Calculated properties

* InGaAs2, recoiling As atom, CuAu-ordered zinc blende structure, bonded to 2 Ga and 2 In, 144-atom cell at 0 K, kicked along [1 -0.03 0.14], 47° from pointing at a bonded neighbour, on a line that passes 1.8 Å from the Ga atom 4.5 Å ahead, one trajectory after a recoil of 11.9 eV: r²SCAN molecular dynamics d_min(Ga–In) reached in the cell 2.59 angstrom, minimum In–In distance reached in the cell 2.91 angstrom